{"formula": "tetragonal YSc2InN4", "sg": "#139", "xc": "PET-MAD-S 1.6 (machine-learned potential)", "remark": "without LO-TO splitting", "highest Γ-point phonon frequency [cm⁻¹]": 530}
{"formula": "tetragonal GeSi5", "sg": "#119", "case": "biaxially strained by -1.5% in the (001) plane", "xc": "GGA-PBE", "remark": "without LO-TO splitting", "highest Γ-point phonon frequency [cm⁻¹]": 498}
{"formula": "cubic PbSrCrBiSe6", "sg": "#216", "xc": "SevenNet-l3i5 (machine-learned potential)", "remark": "without LO-TO splitting", "highest Γ-point phonon frequency [cm⁻¹]": 225}
{"formula": "trigonal ordered SnS1.5Se0.5", "sg": "#156", "case": "at p = 1 GPa", "xc": "PBE+D3(BJ)", "remark": "without LO-TO splitting", "highest Γ-point phonon frequency [cm⁻¹]": 338}